At the LDA level, KCsSb2SSe3 (No. 1) (remark: doubtful: it includes the strain energy of another functional's geometry) shows a ΔE_mix vs. P1 K2Sb2SSe3 and P1 Cs2Sb2SSe3 of 22.62 meV atom⁻¹.